DFT results

Formula; Space group; System; Method; a_iso(¹⁴N) [MHz]; ¹⁴N dipolar HFCC A_dip (A∥ = A_iso + 2A_dip) [MHz]; ¹⁴N quadrupole coupling constant e²qQ/h [MHz]; Asymmetry parameter η; net spin within the atom's Voronoi cell [electrons]; Integrated p spin density inside the atomic PAW sphere [electrons]
beta-Si3N4; P63/m; Ta on Si's site, charge 0, spin 1/2, about Cs symmetry, nucleus: N with 2 Si at 1.72 Å and 1 Ta at 2.01 Å, 2.01 Å from the atom with the most spin; HSE06 hybrid DFT; -1.51; 2.12; -1.66; 0.85; 0.050; 0.019